Relaxed structures from a DFT study of these cases:
- an O vacancy with added H near the interface of amorphous HfO2 on amorphous SiO2
- an O vacancy near the interface of amorphous HfO2 on amorphous SiO2

They can include metastable forms and reference structures, such as a clean host or a free molecule. Learned potentials proposed many of the starting structures, and made any amorphous part.

A periodic cell (HHf40O149Si35, net moment 1 μB), relaxed in r2SCAN:
225
Lattice="11 0 0 0 11 0 0 0 24.3671" pbc="T T T"
O 7.045 3.668 0.132
Si 7.992 2.34 0.197
Hf 8.018 7.344 0.162
Hf 3.32 10.773 0.2
O 1.201 3.26 0.588
O 0.799 8.749 0.602
O 7.016 1.229 0.931
Hf 4.314 7.609 0.882
O 9.316 2.763 1.078
Hf 10.583 4.605 1.149
O 6.228 8.03 1.209
O 1.657 0.276 1.271
O 9.014 8.694 1.409
Hf 10.833 10.431 1.448
O 8.714 5.821 1.504
Hf 7.256 10.074 1.48
O 3.999 0.894 1.853
O 3.463 9.288 1.852
O 8.99 0.12 2.022
Hf 2.245 2.1 2.079
O 0.657 5.84 2.279
O 4.154 3.375 2.526
O 3.453 6.707 2.47
Hf 5.653 1.948 2.702
O 0.144 1.326 2.915
O 5.835 10.787 2.933
O 7.377 2.999 2.985
O 0.192 9.117 3.026
Hf 9.23 1.864 3.13
O 9.818 4.101 3.226
Hf 7.907 4.958 3.235
Hf 1.623 7.61 3.219
O 7.522 9.113 3.31
O 1.494 3.417 3.423
Hf 9.32 8.266 3.415
Hf 3.735 10.443 3.492
O 5.99 5.491 3.644
Hf 4.022 5.091 3.68
O 2.547 0.989 3.917
Hf 0.39 4.955 4.338
O 8.168 0.582 4.39
O 8.355 6.65 4.351
O 10.919 7.073 4.397
O 2.765 8.742 4.446
O 5.353 1.682 4.63
O 2.195 5.957 4.582
Hf 6.675 10.081 4.863
Hf 1.126 1.938 5.012
O 10.009 2.304 5.179
O 4.684 10.166 5.222
O 3.889 3.868 5.318
O 9.272 9.079 5.315
O 7.662 4.408 5.464
O 6.153 8.152 5.466
O 4.485 6.271 5.574
O 0.292 0.133 5.723
Hf 6.551 6.2 5.738
O 1.285 3.85 5.831
O 10.194 5.275 6.04
Hf 9.205 0.307 6.097
Hf 4.125 8.355 6.131
Hf 9.844 7.284 6.212
Hf 4.462 2.187 6.347
O 2.438 1.62 6.621
Hf 9.104 3.592 6.601
Hf 2.762 5.13 6.587
O 7.298 10.623 6.716
O 8.077 6.793 7.077
O 0.471 8.01 7.128
O 8.386 1.809 7.166
Hf 0.821 10.052 7.287
O 3.143 7.01 7.425
O 2.776 9.701 7.36
O 4.895 0.545 7.55
O 5.937 2.873 7.584
O 9.791 10.287 7.792
O 3.444 3.666 7.934
O 5.089 8.726 7.899
O 0.008 3.038 8.013
O 5.867 5.768 8.043
O 1.278 5.474 8.052
Hf 6.774 0.958 8.247
Hf 1.837 2.23 8.506
O 8.809 4.232 8.514
O 0.872 0.468 8.717
Hf 1.69 7.388 8.789
Hf 7.824 6.05 8.963
Hf 4.034 10.312 8.958
Hf 5.138 3.996 9.227
Hf 10.836 4.613 9.256
O 9.819 6.484 9.288
Hf 4.932 7.354 9.347
O 3.331 1.244 9.511
O 0.456 8.933 9.565
O 6.094 10.436 9.635
O 8.46 1.132 9.653
O 3.203 8.451 9.664
O 6.965 7.602 9.83
Hf 10.074 10.807 9.763
O 3.826 5.754 9.893
O 5.994 2.199 10.036
O 6.881 4.644 10.193
O 1.411 3.502 10.281
O 1.104 6.262 10.517
Hf 7.997 2.934 10.565
O 9.076 9.242 10.665
O 9.879 3.675 10.912
Hf 10.472 7.689 10.922
O 4.016 3.608 10.996
Hf 7.067 9.346 11.066
O 10.862 0.862 11.191
O 5.124 8.283 11.294
O 3.868 10.545 11.28
Hf 4.212 1.637 11.385
Hf 2.613 5.034 11.419
Hf 0.307 2.584 11.919
O 9.099 6.624 11.963
O 7.487 10.936 12.134
Si 4.23 9.286 12.223
O 2.426 1.876 12.401
O 7.858 2.496 12.438
O 0.446 8.026 12.588
O 5.474 1.521 12.872
Si 7.054 1.203 13.025
O 1.069 4.336 12.962
O 3.495 5.902 12.954
O 7.338 8.203 12.98
O 3.067 8.706 13.185
O 5.387 9.759 13.297
Si 8.494 7.094 13.362
O 0.371 1.923 13.822
Si 1.899 1.444 13.909
Si 0.162 7.671 14.131
O 2.023 10.871 14.101
O 7.787 5.918 14.212
Si 6.23 8.675 14.185
O 9.691 4.176 14.279
Si 4.34 6.051 14.309
O 5.444 7.249 14.282
O 9.559 7.854 14.33
Si 0.289 4.594 14.407
Si 2.414 9.391 14.513
O 7.473 0.955 14.567
O 5.055 4.618 14.593
O 0.498 6.176 14.593
O 2.835 2.163 14.995
O 1.102 8.629 15.037
Si 8.46 4.794 15.162
O 7.305 9.366 15.214
H 5.112 9.04 15.466
O 3.468 6.382 15.665
O 3.521 9.445 15.72
Si 7.674 10.88 15.736
O 7.244 3.886 15.773
O 0.759 3.951 15.815
Si 5.629 4.003 15.981
O 9.173 0.004 16.34
O 4.973 2.576 16.371
O 9.206 5.462 16.43
Si 3.434 2.096 16.493
O 6.641 0.214 16.927
O 0.303 1.534 16.899
O 3.277 0.625 17.117
Si 0.886 3.051 17.146
Si 4.125 6.298 17.148
O 5.089 4.985 17.185
Si 3.692 10.072 17.245
O 2.486 3.019 17.437
Si 9.992 0.775 17.503
O 5.155 7.521 17.463
Si 8.899 5.835 17.96
O 7.568 6.711 18.018
O 2.631 9.223 18.12
Si 5.848 10.412 18.081
O 9.098 1.942 18.221
O 2.997 6.53 18.293
O 0.099 3.603 18.467
O 10.142 6.682 18.52
Si 6.356 7.57 18.565
O 6.733 9.133 18.58
O 10.392 10.711 18.662
O 8.649 4.49 18.819
Si 9.623 3.231 19.069
Si 2.626 7.922 19.087
O 5.796 0.378 19.381
O 1.185 7.756 19.725
Si 10.653 7.328 19.899
O 5.921 7.035 20.036
Si 9.81 10.282 20.117
O 3.686 8.303 20.26
O 9.816 8.672 20.25
O 8.297 10.809 20.278
Si 6.878 0.515 20.571
O 9.579 2.916 20.67
O 7.099 2.088 20.811
O 10.492 6.223 21.081
Si 4.772 7.456 21.113
O 10.737 10.956 21.259
Si 8.268 2.84 21.631
O 3.977 6.172 21.676
O 6.242 10.851 21.892
O 7.725 4.306 22.032
O 5.449 8.372 22.284
O 0.922 1.882 22.626
Si 0.345 0.351 22.691
Si 10.643 6.577 22.663
O 0.999 7.522 22.652
O 2.541 4.103 22.769
O 5.153 4.15 22.785
Si 3.841 5.099 22.897
O 8.493 2.026 23.035
Si 6.134 9.684 22.975
O 1.656 10.298 22.952
O 9.375 7.417 23.137
Si 6.645 4.595 23.216
Si 1.936 2.795 23.518
O 6.722 6.127 23.629
Si 1.557 8.704 23.569
O 10.758 5.319 23.689
O 3.164 8.645 23.827
O 7.507 9.343 23.767
O 10.402 0.059 23.938
O 3.089 1.792 24.064
O 5.259 10.262 24.231
O 3.85 5.936 24.268

A periodic cell (HHf40O149Si35, charge -1), relaxed in r2SCAN:
225
Lattice="11 0 0 0 11 0 0 0 24.3671" pbc="T T T"
Hf 8.017 7.372 0.132
Si 8.003 2.355 0.219
O 7.08 3.699 0.18
Hf 3.311 10.763 0.209
O 1.192 3.268 0.581
O 0.77 8.743 0.556
O 7.013 1.246 0.943
Hf 4.319 7.604 0.875
O 9.329 2.771 1.1
Hf 10.586 4.624 1.134
O 6.228 8.043 1.215
O 1.644 0.256 1.288
O 9.015 8.716 1.386
Hf 10.814 10.41 1.403
O 8.723 5.853 1.503
Hf 7.239 10.081 1.464
O 3.989 0.891 1.866
O 3.446 9.278 1.864
O 8.992 0.13 2.004
Hf 2.23 2.094 2.07
O 0.659 5.85 2.272
O 4.157 3.377 2.524
O 3.453 6.709 2.473
Hf 5.649 1.951 2.705
O 0.153 1.36 2.924
O 5.829 10.787 2.932
O 7.375 3.002 2.996
O 0.187 9.109 2.999
Hf 9.232 1.867 3.123
O 9.812 4.118 3.227
Hf 7.9 4.966 3.213
Hf 1.627 7.616 3.215
O 7.523 9.115 3.292
O 1.507 3.436 3.417
Hf 9.316 8.26 3.391
Hf 3.724 10.447 3.492
O 5.978 5.49 3.641
Hf 4.007 5.086 3.677
O 2.543 0.996 3.923
Hf 0.383 4.966 4.328
O 8.342 6.65 4.342
O 8.161 0.578 4.376
O 10.91 7.08 4.389
O 2.744 8.75 4.456
O 5.343 1.686 4.633
O 2.187 5.966 4.582
Hf 6.671 10.072 4.85
Hf 1.113 1.948 4.999
O 9.994 2.301 5.173
O 4.681 10.159 5.215
O 3.871 3.871 5.32
O 9.258 9.076 5.294
O 7.645 4.41 5.457
O 6.144 8.147 5.453
O 4.474 6.27 5.579
O 0.278 0.134 5.703
Hf 6.538 6.196 5.724
O 1.265 3.857 5.824
O 10.177 5.281 6.024
Hf 9.191 0.314 6.086
Hf 4.112 8.351 6.128
Hf 9.819 7.285 6.2
Hf 4.441 2.187 6.345
O 2.416 1.626 6.617
Hf 9.091 3.595 6.588
Hf 2.741 5.131 6.59
O 7.286 10.624 6.703
O 8.055 6.788 7.074
O 0.444 8.009 7.127
O 8.367 1.811 7.156
O 2.765 9.705 7.342
Hf 0.81 10.051 7.26
O 3.111 7.01 7.422
O 4.877 0.541 7.536
O 5.912 2.87 7.586
O 9.779 10.282 7.771
O 3.418 3.667 7.936
O 5.069 8.713 7.892
O 10.984 3.032 8.002
O 1.247 5.47 8.05
O 5.835 5.754 8.054
Hf 6.757 0.959 8.236
Hf 1.811 2.228 8.505
O 8.791 4.236 8.485
O 0.859 0.454 8.698
Hf 1.655 7.382 8.797
Hf 4.017 10.313 8.948
Hf 7.793 6.027 8.96
Hf 5.108 3.986 9.238
Hf 10.803 4.6 9.255
O 9.784 6.469 9.298
Hf 4.899 7.343 9.344
O 3.31 1.248 9.494
O 8.425 1.109 9.65
O 0.419 8.922 9.573
O 6.08 10.423 9.599
O 3.171 8.453 9.651
Hf 10.06 10.783 9.745
O 6.931 7.581 9.824
O 3.792 5.753 9.906
O 5.958 2.183 10.038
O 6.865 4.615 10.194
O 1.374 3.499 10.276
O 1.071 6.255 10.521
Hf 7.951 2.888 10.605
O 9.045 9.239 10.661
O 9.828 3.658 10.902
Hf 10.427 7.671 10.932
O 3.981 3.609 11.004
Hf 7.037 9.34 11.034
O 10.824 0.864 11.157
O 3.855 10.544 11.242
O 5.097 8.29 11.279
Hf 4.158 1.633 11.393
Hf 2.575 5.034 11.445
Hf 0.267 2.576 11.92
O 9.036 6.627 11.97
O 7.381 10.91 12.136
Si 4.168 9.277 12.2
O 2.361 1.858 12.37
O 7.81 2.443 12.47
O 0.381 7.99 12.596
O 5.408 1.522 12.879
O 1.01 4.329 12.967
O 3.439 5.91 12.976
O 7.282 8.2 12.976
Si 6.978 1.164 13.069
O 2.963 8.692 13.088
O 5.271 9.743 13.328
Si 8.443 7.092 13.379
O 0.314 1.88 13.794
Si 1.849 1.412 13.892
Si 6.159 8.659 14.137
O 2.004 10.846 14.067
O 7.726 5.924 14.223
Si 0.112 7.666 14.151
O 9.624 4.179 14.27
O 9.504 7.865 14.338
Si 0.223 4.582 14.421
Si 4.268 6.066 14.352
O 5.326 7.309 14.354
Si 2.409 9.361 14.489
O 7.371 0.876 14.594
O 5.019 4.645 14.586
O 0.428 6.163 14.613
O 2.774 2.182 14.94
O 1.074 8.623 15.018
Si 8.39 4.78 15.17
O 7.026 9.338 15.291
O 3.57 9.353 15.6
O 7.176 3.854 15.743
O 3.397 6.346 15.708
O 0.687 3.903 15.808
Si 7.486 10.843 15.836
Si 5.561 3.992 15.977
O 4.894 2.567 16.327
Si 3.377 2.024 16.442
O 9.036 10.936 16.354
O 9.125 5.423 16.451
O 0.177 1.477 16.858
O 6.5 0.235 17
O 3.201 0.526 16.952
Si 0.814 2.968 17.124
Si 3.771 9.997 17.12
O 5.047 4.968 17.186
Si 4.113 6.307 17.178
O 2.409 2.908 17.411
O 5.135 7.541 17.428
Si 9.879 0.708 17.494
Si 8.769 5.784 17.984
O 2.694 9.162 18.046
O 7.394 6.554 18.056
Si 5.792 10.261 18.224
O 9.032 1.883 18.26
O 3.009 6.5 18.349
O 7.055 9.111 18.261
O 0.054 3.535 18.454
O 9.979 6.682 18.531
Si 6.349 7.681 18.527
O 10.312 10.658 18.657
O 8.607 4.424 18.841
Si 9.587 3.175 19.074
Si 2.581 7.923 19.065
O 5.916 0.483 19.345
H 5.108 9.352 19.304
O 1.07 7.788 19.551
Si 10.58 7.333 19.863
O 5.885 7.174 20.021
Si 9.783 10.267 20.138
O 9.764 8.661 20.314
O 3.436 8.205 20.419
O 8.312 10.838 20.426
Si 6.876 0.56 20.594
O 9.588 2.897 20.69
O 7.087 2.131 20.892
O 10.502 6.218 21.057
Si 4.72 7.501 21.097
O 10.796 10.938 21.224
Si 8.288 2.857 21.663
O 4.087 6.129 21.692
O 6.193 10.899 21.913
O 7.773 4.332 22.087
O 5.387 8.405 22.304
O 0.946 1.888 22.612
Si 10.656 6.581 22.63
O 1.011 7.529 22.615
Si 0.37 0.355 22.657
O 2.572 4.098 22.776
O 5.182 4.109 22.852
Si 3.884 5.086 22.906
Si 6.101 9.709 22.963
O 1.684 10.309 22.953
O 8.522 2.045 23.072
O 9.386 7.411 23.127
Si 6.667 4.601 23.248
Si 1.943 2.803 23.517
Si 1.56 8.705 23.539
O 10.777 5.333 23.677
O 6.71 6.138 23.654
O 3.157 8.642 23.845
O 7.485 9.352 23.75
O 10.42 0.067 23.903
O 3.073 1.795 24.106
O 3.857 5.926 24.282
O 5.258 10.27 24.263

A periodic cell (HHf40O149Si35, charge +1), relaxed in r2SCAN:
225
Lattice="11 0 0 0 11 0 0 0 24.3671" pbc="T T T"
O 7.035 3.671 0.075
Hf 3.29 10.804 0.15
Si 7.984 2.345 0.171
Hf 8.013 7.301 0.188
O 1.248 3.202 0.544
O 0.691 8.784 0.474
O 7.009 1.221 0.885
Hf 4.264 7.643 0.856
O 1.601 0.311 1.133
O 9.309 2.758 1.054
Hf 10.592 4.584 1.128
O 6.185 7.995 1.22
O 8.982 8.672 1.427
Hf 10.8 10.422 1.384
O 8.724 5.767 1.474
Hf 7.246 10.055 1.496
O 3.942 0.909 1.802
O 3.36 9.27 1.852
O 8.974 0.11 2.022
Hf 2.166 2.069 2.106
O 0.659 5.822 2.263
O 4.152 3.38 2.526
O 3.456 6.706 2.45
Hf 5.631 1.954 2.679
O 0.149 1.326 2.862
O 5.798 10.789 2.901
O 7.369 2.988 2.953
O 0.214 9.11 2.965
Hf 9.234 1.862 3.118
O 9.826 4.083 3.217
Hf 7.918 4.941 3.233
Hf 1.647 7.613 3.219
O 7.523 9.144 3.336
O 1.478 3.403 3.436
Hf 9.336 8.295 3.433
Hf 3.715 10.427 3.478
O 6.008 5.501 3.636
Hf 4.042 5.099 3.668
O 2.516 0.957 3.91
Hf 0.397 4.962 4.329
O 8.364 6.664 4.322
O 8.174 0.601 4.391
O 10.934 7.087 4.392
O 2.769 8.737 4.458
O 5.361 1.68 4.616
O 2.21 5.954 4.568
Hf 6.656 10.13 4.866
Hf 1.142 1.949 5.049
O 10.031 2.302 5.171
O 4.666 10.182 5.214
O 3.908 3.881 5.312
O 9.318 9.094 5.327
O 7.682 4.416 5.44
O 6.167 8.185 5.468
O 4.508 6.289 5.568
O 0.315 0.141 5.738
Hf 6.576 6.234 5.705
O 1.301 3.868 5.834
O 10.208 5.283 6.026
Hf 9.225 0.308 6.095
Hf 4.143 8.367 6.138
Hf 9.876 7.29 6.22
Hf 4.492 2.211 6.347
O 2.469 1.642 6.624
Hf 9.118 3.601 6.592
Hf 2.781 5.147 6.582
O 7.312 10.642 6.711
O 8.095 6.797 7.063
O 0.497 8.017 7.138
O 8.419 1.815 7.172
Hf 0.837 10.057 7.304
O 3.167 7.022 7.428
O 2.796 9.717 7.371
O 4.924 0.568 7.544
O 5.967 2.895 7.589
O 9.808 10.311 7.804
O 3.471 3.688 7.933
O 5.112 8.744 7.902
O 0.032 3.047 8.012
O 1.297 5.49 8.051
O 5.882 5.785 8.067
Hf 6.804 0.986 8.245
Hf 1.865 2.256 8.513
O 8.835 4.253 8.493
O 0.902 0.487 8.725
Hf 1.725 7.4 8.802
Hf 7.842 6.052 8.955
Hf 4.057 10.336 8.951
Hf 5.16 4.021 9.232
Hf 10.854 4.627 9.248
O 9.838 6.501 9.279
Hf 4.962 7.377 9.354
O 3.357 1.27 9.507
O 0.483 8.951 9.565
O 6.141 10.454 9.61
O 8.473 1.146 9.681
O 3.238 8.475 9.679
O 6.996 7.617 9.827
Hf 10.113 10.844 9.768
O 3.842 5.786 9.9
O 6.009 2.213 10.051
O 6.914 4.648 10.202
O 1.429 3.529 10.283
O 1.124 6.282 10.519
Hf 8.004 2.932 10.616
O 9.114 9.287 10.676
O 9.883 3.696 10.918
Hf 10.482 7.703 10.907
O 4.033 3.641 11.002
Hf 7.106 9.375 11.011
O 10.877 0.896 11.211
O 5.182 8.33 11.31
O 3.931 10.579 11.265
Hf 4.228 1.669 11.385
Hf 2.642 5.074 11.435
Hf 0.331 2.622 11.917
O 9.065 6.668 11.932
Si 4.235 9.31 12.213
O 7.406 10.902 12.215
O 2.436 1.885 12.386
O 7.862 2.459 12.486
O 0.419 7.986 12.597
O 5.447 1.56 12.914
O 1.112 4.367 12.967
O 3.558 5.953 12.954
O 7.329 8.231 13.008
Si 7.01 1.201 13.078
O 3.002 8.705 13.06
Si 8.484 7.099 13.349
O 5.283 9.761 13.407
O 0.402 1.978 13.831
Si 1.907 1.424 13.884
O 1.935 10.843 14.019
Si 0.139 7.649 14.142
O 7.79 5.896 14.169
Si 6.221 8.692 14.158
O 9.719 4.152 14.277
Si 4.353 6.091 14.339
O 9.532 7.854 14.34
Si 0.318 4.576 14.415
Si 2.382 9.371 14.417
O 5.409 7.341 14.459
O 7.386 0.951 14.648
O 5.105 4.67 14.594
O 0.47 6.161 14.625
O 2.89 2.057 14.982
O 1.094 8.613 15.015
Si 8.482 4.793 15.134
O 7.089 9.404 15.338
O 3.529 9.418 15.563
O 3.419 6.336 15.67
O 0.822 3.928 15.816
O 7.271 3.907 15.786
Si 7.729 10.861 15.755
Si 5.65 4.007 15.97
O 9.302 10.966 16.183
O 5.061 2.536 16.302
O 9.242 5.484 16.385
Si 3.538 2.016 16.457
O 0.432 1.469 16.85
O 3.466 0.553 17.113
Si 0.999 3 17.117
Si 3.668 9.965 17.073
O 7.017 0.211 17.191
O 5.023 4.921 17.19
Si 4.06 6.238 17.156
Si 10.096 0.729 17.383
O 2.593 2.942 17.405
O 5.098 7.456 17.498
H 5.04 9.772 17.527
Si 8.875 5.77 17.916
O 7.419 6.417 17.977
O 2.621 9.169 18.008
O 9.222 1.879 18.158
O 2.917 6.481 18.287
O 0.22 3.52 18.459
O 9.992 6.753 18.512
Si 6.319 7.393 18.549
Si 6.801 10.428 18.541
O 6.991 8.868 18.559
O 10.386 10.625 18.561
O 8.75 4.403 18.753
Si 9.731 3.169 19.024
Si 2.563 7.909 19.026
O 5.761 0.182 19.524
O 1.094 7.812 19.641
O 8.086 10.786 19.832
Si 10.579 7.349 19.88
O 5.868 6.998 20.047
Si 9.746 10.282 19.999
O 3.616 8.292 20.206
O 9.732 8.704 20.263
O 9.611 2.901 20.632
Si 6.809 0.59 20.697
O 7.137 2.127 20.774
O 10.437 6.236 21.049
Si 4.7 7.47 21.082
O 10.38 0.099 21.22
Si 8.317 2.902 21.611
O 3.913 6.2 21.67
O 7.722 4.347 21.985
O 6.45 10.903 22.06
O 5.407 8.455 22.189
Si 0.192 0.369 22.627
O 0.825 1.882 22.573
Si 10.631 6.54 22.647
O 0.998 7.461 22.608
O 2.522 4.087 22.735
O 5.135 4.182 22.741
O 1.453 10.257 22.735
Si 3.802 5.108 22.878
O 8.502 2.064 22.995
Si 6.135 9.642 23.023
Si 6.628 4.618 23.177
O 9.373 7.374 23.161
Si 1.923 2.743 23.436
Si 1.477 8.729 23.461
O 10.753 5.261 23.647
O 6.698 6.15 23.589
O 3.106 1.687 23.789
O 3.086 8.728 23.769
O 7.499 9.271 23.79
O 10.289 0.085 23.902
O 3.812 5.965 24.238
O 5.236 10.201 24.255

A periodic cell (HHf40O149Si35, charge -1), relaxed in r2SCAN:
225
Lattice="11 0 0 0 11 0 0 0 24.3671" pbc="T T T"
Hf 8.017 7.353 0.135
Si 7.994 2.34 0.201
O 7.07 3.681 0.159
Hf 3.303 10.767 0.216
O 1.182 3.26 0.592
O 0.756 8.743 0.555
O 7.011 1.237 0.946
Hf 4.314 7.612 0.878
O 9.32 2.759 1.081
Hf 10.578 4.622 1.137
O 6.228 8.018 1.221
O 1.638 0.256 1.29
O 9.013 8.7 1.399
Hf 10.809 10.405 1.403
O 8.716 5.834 1.499
Hf 7.239 10.071 1.478
O 3.981 0.892 1.871
O 3.43 9.275 1.879
O 8.99 0.121 2.012
Hf 2.221 2.093 2.08
O 0.652 5.851 2.276
O 4.156 3.378 2.525
O 3.451 6.712 2.478
Hf 5.647 1.95 2.704
O 0.151 1.368 2.925
O 5.823 10.786 2.939
O 7.372 3.004 2.994
O 0.191 9.114 3.004
Hf 9.228 1.867 3.118
O 9.81 4.112 3.224
Hf 7.898 4.965 3.22
Hf 1.63 7.62 3.22
O 7.52 9.114 3.305
O 1.508 3.439 3.425
Hf 9.319 8.266 3.403
Hf 3.72 10.449 3.501
O 5.978 5.49 3.648
Hf 4.007 5.088 3.677
O 2.537 0.996 3.93
Hf 0.38 4.97 4.328
O 8.346 6.652 4.341
O 8.16 0.582 4.379
O 10.912 7.085 4.396
O 2.743 8.752 4.468
O 5.341 1.689 4.634
O 2.185 5.968 4.584
Hf 6.668 10.078 4.858
Hf 1.111 1.955 5.008
O 9.993 2.308 5.178
O 4.678 10.165 5.224
O 3.869 3.877 5.322
O 9.262 9.083 5.305
O 7.648 4.414 5.462
O 6.144 8.152 5.462
O 4.471 6.276 5.579
O 0.278 0.142 5.71
Hf 6.536 6.199 5.731
O 1.264 3.864 5.83
O 10.178 5.286 6.029
Hf 9.191 0.321 6.089
Hf 4.113 8.357 6.134
Hf 9.827 7.291 6.207
Hf 4.441 2.195 6.346
O 2.417 1.635 6.624
Hf 9.094 3.602 6.595
Hf 2.741 5.141 6.59
O 7.286 10.632 6.708
O 8.059 6.794 7.073
O 0.452 8.018 7.13
O 8.366 1.819 7.157
Hf 0.81 10.06 7.269
O 3.123 7.016 7.433
O 2.764 9.712 7.352
O 4.877 0.552 7.539
O 5.912 2.883 7.583
O 9.78 10.296 7.778
O 3.42 3.68 7.938
O 5.071 8.729 7.897
O 10.986 3.044 8.011
O 5.841 5.769 8.049
O 1.252 5.483 8.052
Hf 6.756 0.972 8.238
Hf 1.815 2.241 8.512
O 8.79 4.241 8.5
O 0.863 0.467 8.705
Hf 1.663 7.394 8.8
Hf 7.799 6.046 8.961
Hf 4.018 10.325 8.953
Hf 5.11 3.999 9.238
Hf 10.812 4.617 9.26
O 9.792 6.485 9.292
Hf 4.903 7.356 9.345
O 3.316 1.264 9.499
O 8.433 1.128 9.646
O 0.429 8.937 9.572
O 6.082 10.441 9.603
O 3.177 8.463 9.659
O 6.938 7.6 9.819
Hf 10.063 10.806 9.751
O 3.798 5.765 9.912
O 5.967 2.203 10.033
O 6.862 4.64 10.193
O 1.381 3.515 10.285
O 1.077 6.268 10.523
Hf 7.966 2.921 10.579
O 9.054 9.255 10.661
O 9.84 3.686 10.909
Hf 10.437 7.688 10.931
O 3.987 3.622 11.008
Hf 7.045 9.355 11.032
O 10.83 0.887 11.162
O 3.854 10.557 11.245
O 5.105 8.305 11.28
Hf 4.163 1.648 11.397
Hf 2.584 5.049 11.452
Hf 0.271 2.597 11.931
O 9.036 6.647 11.954
O 7.395 10.931 12.124
Si 4.174 9.291 12.2
O 2.37 1.876 12.383
O 7.829 2.472 12.443
O 0.388 7.996 12.601
O 5.427 1.543 12.873
Si 7.001 1.196 13.044
O 1.017 4.343 12.984
O 3.449 5.92 12.984
O 7.295 8.226 12.977
O 2.974 8.702 13.094
O 5.278 9.765 13.322
Si 8.446 7.101 13.368
O 0.319 1.89 13.802
Si 1.853 1.422 13.9
Si 6.168 8.684 14.133
O 2.015 10.856 14.069
O 7.72 5.926 14.19
Si 0.121 7.676 14.158
O 9.639 4.212 14.31
O 5.334 7.333 14.342
O 9.509 7.862 14.335
Si 0.24 4.602 14.444
Si 4.287 6.079 14.357
Si 2.419 9.372 14.493
O 7.42 0.921 14.565
O 5.043 4.66 14.582
O 0.454 6.182 14.633
O 2.775 2.178 14.961
O 1.081 8.641 15.021
Si 8.387 4.818 15.179
O 7.029 9.393 15.277
O 3.583 9.366 15.606
O 7.197 3.851 15.729
O 3.429 6.345 15.723
O 0.707 3.919 15.829
Si 7.54 10.886 15.797
Si 5.586 3.993 15.968
O 4.916 2.567 16.307
O 9.085 10.953 16.317
Si 3.401 2.03 16.453
O 9.052 5.525 16.457
O 0.217 1.48 16.864
O 6.57 0.323 16.976
O 3.271 0.533 16.983
Si 0.838 2.977 17.139
Si 3.814 9.997 17.121
O 5.082 4.947 17.192
Si 4.189 6.314 17.177
O 5.239 7.519 17.343
O 2.434 2.909 17.427
Si 9.906 0.719 17.481
Si 8.745 5.849 18.015
O 2.766 9.178 18.078
Si 5.91 10.253 18.091
O 9.039 1.894 18.221
O 7.419 6.657 18.221
O 7.181 9.161 18.171
O 3.118 6.525 18.379
O 0.065 3.531 18.465
O 10.042 6.658 18.525
Si 6.31 7.812 18.596
O 10.317 10.669 18.65
O 8.607 4.438 18.807
Si 9.577 3.188 19.05
Si 2.651 7.931 19.094
H 5.241 9.017 19.068
O 5.853 0.264 19.39
O 1.139 7.759 19.563
Si 10.636 7.313 19.854
O 5.917 7.161 20.099
Si 9.796 10.251 20.127
O 9.828 8.649 20.299
O 3.502 8.262 20.445
O 8.305 10.771 20.42
Si 6.863 0.469 20.597
O 9.544 2.878 20.661
O 7.059 2.053 20.832
O 10.53 6.209 21.058
Si 4.735 7.482 21.145
O 10.781 10.948 21.222
Si 8.238 2.811 21.622
O 4.036 6.131 21.707
O 6.191 10.86 21.943
O 7.706 4.282 22.035
O 5.378 8.37 22.383
O 0.927 1.89 22.618
Si 10.659 6.579 22.63
O 1.013 7.529 22.62
Si 0.354 0.356 22.657
O 2.544 4.103 22.792
O 5.149 4.107 22.861
Si 3.855 5.086 22.923
O 8.479 2.017 23.042
Si 6.098 9.684 23.008
O 1.669 10.312 22.952
O 9.386 7.406 23.125
Si 6.646 4.581 23.229
Si 1.927 2.798 23.525
Si 1.551 8.711 23.541
O 6.728 6.117 23.634
O 10.775 5.333 23.682
O 7.492 9.345 23.777
O 10.405 0.067 23.905
O 3.145 8.656 23.855
O 3.065 1.791 24.1
O 3.847 5.931 24.296
O 5.258 10.255 24.304
